First-principles data

crystal, space group, case, theory, remark, result
amorphous Y2Si2O7 network, -, "reaction Si-O + H2O → Si-OH + H-O of one molecule with one Si-O bond, scission of one typical 1.64 Å bond, first shell of attacked Si: 4 O, of departing O: 1 Si + 2 Y, O-centered angles involving this bond 97° and 124°", r2SCAN on r2SCAN+rVV10 geometries, "barely checked against measurements; a learned potential made the glass; other bonds change too; probably about 0.2 eV too low, to judge by coupled cluster on molecules; the search is unsure in glasses with a metal; the highest of 2 saddles; a higher saddle may lie on the way", transition-state energy (relative to the free gas and the empty glass) 1.77 eV
4H-silicon carbide, -, "cobalt on the silicon site (Co_Si), at the h site of Si, total magnetic moment 3 μ_B for q = 0 and 4 μ_B for q = -1, metastable configuration for q = 0", DD-r2SCAN, the spin is unsure, transition level above valence band (0/-1) 0.99 eV; transition level below conduction band (0/-1) 2.51 eV
"bare Si(100), with buckled dimers (p(2×2))", -, "surface Si atom (bonded to 3 Si, and to C of the adsorbate; 0.3 Å below the adsorbate-free surface's top heavy atom; one of 4 alike) beside intact adsorbed thiophene, coverage 0.85 per nm²", r2SCAN ΔSCF on r2SCAN+rVV10 geometries, "its lab check passed, but had no case like this", "core-level Si 2p3/2 binding energy (from the vacuum level of the adsorbate-free surface, calibrated to one measured line) 104.25 eV; core-level Si 2p3/2 binding-energy shift (relative to the substrate's own line) 0.00 eV; initial-state part of the Si 2p3/2 shift (relative to the substrate's own line) -0.12 eV; final-state (screening) part of the Si 2p3/2 shift (relative to the substrate's own line) 0.12 eV"
"O/PtSi(010), MnP-type substrate, O coverage of 15.0 atoms/nm² after random deposition and anneal", -, "2-sample average, 134 Å² lateral cell", PBEsol + Boltzmann transport, the same calculation in r2SCAN missed its lab check on pure metals, "diffuseness 1 - p of electron scattering (share of drift momentum lost, 0 if specular) 0.754; added resistivity times thickness per surface of a thick film (averaged over current directions) 22.58 μΩ cm nm; added resistivity times thickness per surface of a thick film (current along [100]) 21.35 μΩ cm nm; added resistivity times thickness per surface of a thick film (current along [001]) 23.79 μΩ cm nm"
gaseous V(O)H, -, name: hydridooxovanadium, binary-encounter-Bethe (BEB) theory on Hartree-Fock orbitals with an ωB97M-V threshold, not checked against measurements; Hartree-Fock's electronic state may differ from DFT's, total electron-impact ionization cross section at 10 eV 0.143 Å²; total electron-impact ionization cross section at 12 eV 0.450 Å²; total electron-impact ionization cross section at 15 eV 1.22 Å²; total electron-impact ionization cross section at 20 eV 2.52 Å²; total electron-impact ionization cross section at 30 eV 4.09 Å²; total electron-impact ionization cross section at 50 eV 5.30 Å²
baddeleyite-type hafnium dioxide, -, "nitrogen in an interstitial position neighboring hydrogen in an interstitial position (N_i–H_i), N↑ − N↓ equivalent to 0 μB at q = +2 and 1 μB at q = +1, higher-lying local minimum at q = +2", HISS, "one charge is never the lowest (negative U); one vibration describes it poorly; the host also self-traps holes; such barriers missed their lab check, and real ones can be far lower", classical capture barrier from the configuration-coordinate curves (hole capture at charge +1) 0.01 eV
"Sb_4 on the α-cristobalite SiO2(101) surface, surface F concentration 4.9 nm⁻²", -, minimum-energy surface-parallel geometry, r2SCAN+rVV10, the flat form isn't level, shortest Sb-Sb distance within the cluster 2.77 Å; shortest distance to a surface F atom 3.46 Å; net Bader charge on the cluster 0.10 e; net Hirshfeld spin moment on the cluster 0.0 μB; adhesion energy against the free cluster frozen in this shape (positive if bound) 0.46 eV
"free-standing SnO2(110) thin film (rutile, P42/mnm, 8 cation layers)", -, without adsorbed species, r2SCAN+rVV10, not checked against measurements; the k-mesh can miss a band edge, "electron affinity (from the bulk band edge, mean of both faces) 6.50 eV"
polar o-phase (Pca21) ZrO2 (010) film with 12 layers of metal ions and vacuum on both sides, -, "polar along c, both faces bare", r2SCAN+rVV10, not checked against measurements, polar displacement in the film's middle as a share of the bulk's (along the bulk's direction) 101 %; polar displacement of the cations relative to the anions in the film's middle (in-plane magnitude) 0.292 Å; polar displacement of the cations relative to the anions in the film's middle (out-of-plane magnitude) 0.000 Å
single Rh adatom at an A-type step on Rh(111) with Si in every other edge site, -, -, transition-state theory on r2SCAN+rVV10 with PBEsol's prefactor, "this method missed its lab check on barriers; the adatom is metastable, as it's lower once it enters or rearranges the surface; the slab's magnetism may be an artefact; the added element's arrangement is assumed", rate per path of hopping along the step's foot (25 °C) 0.010 s⁻¹; rate per path of hopping along the step's foot (100 °C) 8.8 s⁻¹; rate per path of hopping along the step's foot (250 °C) 20000 s⁻¹; rate per path of hopping along the step's foot (400 °C) 1.4e+06 s⁻¹
the reaction Ti(N(CH3)2)3* → Ti(N(CH3)2)2* + N(CH3)2* on N/Ti-terminated TiN(100), -, -, harmonic transition-state theory on RPBE//rev-vdW-DF2, -, "log10 of the forward rate constant in s⁻¹ (200 °C) -1.7; log10 of the forward rate constant in s⁻¹ (300 °C) 1.0; log10 of the forward rate constant in s⁻¹ (400 °C) 2.9; log10 of the backward rate constant in s⁻¹ (300 °C, per site at unit coverages) 5.5"
bare platinum(111), -, "reaction [C2H4O]H* + MoCl5 → [C2H4O]MoCl4* + HCl at a full inhibitor layer of ethanol (bound by EtOH → C2H5O* + ½ H2; 4.2 per nm²), surface cell area 1.67 nm²", rev-vdW-DF2//r2SCAN+rVV10, not checked against measurements; the reference layer relaxed to a lower form, transition-state energy (relative to the separated reactants) 0.21 eV; activation barrier (from the adsorbed state) 1.00 eV; reaction energy (from the separated reactants to the separated products) -0.01 eV
amorphous In-Ga-Zn oxide (In:Ga:Zn = 1:1:2), -, "O atom (bonded to 1 In, 1 Ga and 2 Zn; 4.00 Å from the defect) at an O vacancy (charge +2; the missing O was bonded to 2 In and 2 Zn; nearest metals Zn at 2.1 Å, In at 2.1 Å, In at 2.5 Å, Zn at 2.7 Å and Zn at 3.3 Å)", HSE06 on r2SCAN geometries, such values missed their lab check; a learned potential made the glass, quadrupole coupling C_Q of ¹⁷O 3.41 MHz
gas-phase reaction Sn(NEt2)2 → Sn(NHEt)(NEt2) + C2H4, -, -, ωB97M(2)//PBE0-D3(BJ), not checked against measurements, reaction enthalpy at 298 K 63.0 kJ/mol
tungsten disilicide, I4/mmm, carbon in an interstitial position (C_i), RPBE + defect scattering theory, "not checked against measurements; only the initial slope, as a whole at.% may add far less; may not be converged with the cell's size; another form has nearly the same energy", residual resistivity in the dilute limit (averaged over directions) 54.9 μΩ cm per at.%
wurtzite Al0.75Sc0.25N alloyed with La at 12.5% of the cation sites, -, "fully relaxed, one Al30Sc12La6N48 SQS, uniform switching through the layered hexagonal (P6_3/mmc) structure", HSE06 on r2SCAN+rVV10 geometries, not checked against measurements, switching barrier 167.1 meV per formula unit
aqueous cleavage of the Si-N bond of Si(OH)2-NH in the ring Si(OH)2NH(SiH2NH) (a cluster model of silicon nitride) by F⁻, -, "3 additional explicit water molecules, 1 M etchant, associative mechanism", LC-ωPBE-D3(BJ)/SMD//B3LYP-D4, this method missed its lab check; the change with temperature is unreliable; ωB97M-V's Si-N barriers are far below those from measured etch rates, "log10 of the Eyring rate per bond in s⁻¹ (80 °C, 1 mol/L of etchant) 5.1"
β-Ga2O3, C2/m, "Na on Ga's site, octahedral Ga site, charge -2, no free-carrier scattering, 1e20 defects/cm³, averaged over directions", r2SCAN + T-matrix and Boltzmann transport, this method missed its lab check on dopants that give free carriers; the defect's scattering is probably a little low, lattice thermal conductivity at 200 K 25.9 W/(m K); lattice thermal conductivity at 400 K 12.2 W/(m K); lattice thermal conductivity at 600 K 8.10 W/(m K)
two-atom system of uncharged Ru and Pt in free space, -, "vs. Ecm, classical scattering on the repulsive part of V(r), lowest state found", scalar-relativistic ωB97M-V, not checked against measurements, momentum-transfer cross section (at 100 eV) 4.96 Å²; momentum-transfer cross section (at 300 eV) 3.36 Å²; momentum-transfer cross section (at 1000 eV) 2.02 Å²; momentum-transfer cross section (at 3000 eV) 1.14 Å²
bare Ru(0001), -, "reaction Hf(NMe2)4 → Hf(NMe2)3* + NMe2* (Hf(NMe2)4 = tetrakis(dimethylamido)hafnium) at a full inhibitor layer of pyridine (bound by pyridine → pyridine*; 2.5 per nm²), 1.57 nm² cell", optB88-vdW//r2SCAN+rVV10, "not checked against measurements; from a constrained structure, not a true saddle", "transition-state energy (relative to the separated reactants) 1.51 eV; activation barrier (from the adsorbed state) 2.57 eV; shift of the transition-state energy by the inhibitor (inhibited less uninhibited surface, each at its best site) 4.07 eV"
single Re atom on freestanding pristine monolayer WS2 in the 1H phase, -, -, rev-vdW-DF2 on r2SCAN+rVV10 geometries, the same calculation in r2SCAN+rVV10 missed its lab check; a second code binds it more weakly; a lower state that displaces an atom of the sheet isn't counted, "binding energy (at its deepest site, against the free atom, positive if bound) 1.65 eV"
bixbyite In2O3, Ia-3, "Ga on In's site, on the In site with 6 O neighbours at a mean 2.18 Å, net spin 1 μB at charge +1 and 0 μB at charge 0", HISS, from an extrapolated curve; such values missed their lab check, "relaxation energy (charge +1, from the geometry of charge 0) 1.17 eV; Huang Rhys factor (charge +1, from the geometry of charge 0) 37"
bare Cu(111), -, "ordered monolayer of the thiol C6H6S (R-SH → RS* + ½ H2, R = phenyl)", rev-vdW-DF2, "not checked against measurements; without the metal adatoms that real thiolates bind; a small difference, which magnifies errors", "reaction energy per added molecule (on going from 3.64 to 4.55 per nm², negative if favourable) -1.1 eV; reaction energy per added molecule (on going from 4.55 to 5.21 per nm², negative if favourable) 0.4 eV"
Ti_6 on clean distorted-cubic TaN(100), -, "most stable configuration found, no reaction with the surface", RPBE, "the same calculation in r2SCAN+rVV10 missed its lab check; a larger cell may hold a lower, longer shape; rests on an intact structure that is metastable against reacting with the surface; a soft, vacancy-free slab, unlike the real crystal", binding energy per atom against isolated adatoms (positive if bound) 1.14 eV; energy per atom relative to the bulk metal 0.49 eV; binding energy per atom against free atoms (positive if bound) 4.32 eV; energy to split into adsorbed clusters of 4 and 2 atoms 1.58 eV; energy to split into adsorbed clusters of 3 and 3 atoms 2.56 eV
two-atom system of uncharged Ag and Lu in free space, -, "vs. Ecm, classical scattering on the repulsive part of V(r), lowest state found", scalar-relativistic CCSD(T), not checked against measurements, momentum-transfer cross section (at 100 eV) 5.01 Å²; momentum-transfer cross section (at 300 eV) 3.27 Å²
atomic H adsorbed on Al-terminated θ-CuAl2(001) precovered with 2.2 acac per nm², -, "1.83 nm² cell, acac: acetylacetonate", r2SCAN+rVV10//rev-vdW-DF2, the same calculation in rev-vdW-DF2 missed its lab check on clean surfaces; the layer has a lower arrangement that the search missed; the clean surface's cell may differ in width, change in adsorption energy from the clean surface (positive if weaker) -0.37 eV
amorphous form of InGaZnO4, -, "O atom (bonded to 2 In, 1 Ga and 1 Zn; 2.50 Å from the defect) at an O vacancy holding one H (charge -1; as H on metal; the missing O was bonded to 2 In, 1 Ga and 1 Zn; nearest metals In at 2.1 Å, Ga at 2.1 Å, Zn at 2.2 Å, In at 2.3 Å and Zn at 3.3 Å)", r²SCAN, "such values missed their lab check; a learned potential made the glass; it may ionize in a larger cell; metals trap two of the electrons, and in HSE06 such forms are almost never as stable as charge +1; the sign means little, as η is near 1", quadrupole coupling C_Q of ¹⁷O 1.51 MHz; field-gradient asymmetry η 0.98
surface decomposition of CH3CH2CH2CH2* to CH3CH2CH2CH* + H* on the Si termination of Mo3Si(110), -, -, optB88-vdW//rev-vdW-DF2, the same calculation in rev-vdW-DF2 missed its lab check, activation barrier from the adsorbed reactant 1.06 eV
gas-phase reaction Ga(tBu)3 + NH3 → Ga(tBu)2(NH2) + isobutane, -, -, transition-state theory on ωB97M(2)//PBE0-D3(BJ), not checked against measurements; the barrier from the reactants' complex may be much higher, log10 of the rate per molecule in s⁻¹ under 100 Pa of the co-reactant (200 °C) -5.2; log10 of the rate per molecule in s⁻¹ under 100 Pa of the co-reactant (300 °C) -3.9; log10 of the rate per molecule in s⁻¹ under 100 Pa of the co-reactant (400 °C) -2.9
Nb4CuSi, P4/mcc, r2SCAN-optimized geometry, r2SCAN+SOC, -, "product ρλ of resistivity and mean free path (constant mean free path, along a) 19.4 ×10⁻¹⁶ Ω m²; product ρλ of resistivity and mean free path (constant mean free path, along c) 9.33 ×10⁻¹⁶ Ω m²; product ρλ of resistivity and mean free path (constant mean free path, from the conductivity's mean over directions) 14.3 ×10⁻¹⁶ Ω m²"
substitutional copper on an tungsten site in a-W39Si23N38, -, averaged over sites, RPBE on r2SCAN geometries, not checked against measurements; a learned potential made the glass; some hops differ from the host atom's; sites were chosen for an easy hop of the host's atom, binding energy to a neighbouring W vacancy (positive if they attract) 0.23 eV; activation energy of the vacancy hop relative to W's own (barrier difference less binding) -0.79 eV
single H2O inserted into amorphous In-Ga-Zn oxide (2:3:1 cation ratio) as an intact molecule or an OH pair, -, "at a site beside a void where it rests at charge 0 as two hydroxyls, with O bonded to In at 2.09 Å, In at 2.21 Å, and O bonded to Zn at 1.94 Å, In at 2.14 Å, Fermi level at the conduction band minimum, against water vapour", HSE, "a learned potential made the glass; not checked against measurements, and a related check on crystals missed; without dispersion; one site in one model", formation energy (charge 0) -0.72 eV